Computed values

Q: What does r2SCAN give for thenardite (sodium sulfate)?
A: The electron band mass is 0.53 m_e.

Q: What does r2SCAN give for fluoro-tremolite Ca2Mg5Si8O22F2?
A: The electron band mass is 0.48 m_e.

Q: What does r2SCAN give for Sr3CrN3 (Cmcm, No. 63)?
A: The electron band mass is 1.30 m_e.

Q: What does r2SCAN+rVV10 give for ordered Rb0.5K0.5S (P-62m, No. 189)?
A: The electron band mass is 0.53 m_e.

Q: What does r2SCAN+rVV10 give for Fr2H2Se (C2/c)?
A: The electron band mass is 0.47 m_e.

Q: What does r2SCAN+rVV10 give for CsAg5Te3 (P42/mnm)?
A: The electron band mass is 0.29 m_e.

Task: estimate the r2SCAN result for Rb2CdCr2O8·2H2O (P-1, No. 2).
Answer: electron band mass 5.40 m_e

Q: What does r2SCAN+rVV10 give for C28H40NiO2P2 (P-1, No. 2)?
A: The electron band mass is 15.00 m_e.

Q: What does r2SCAN give for ZnGaAsS (R3m, No. 160)?
A: The electron band mass is 0.14 m_e.

Q: What does r2SCAN+rVV10 give for PbHgBr4 (C2/m)?
A: The electron band mass is 0.55 m_e.

Task: estimate the r2SCAN+rVV10 result for CaAgBiSe3 (P2_1/m, No. 11).
Answer: electron band mass 0.31 m_e

Task: estimate the r2SCAN+rVV10 result for CeHCl2 (P63/mmc).
Answer: electron band mass 26.00 m_e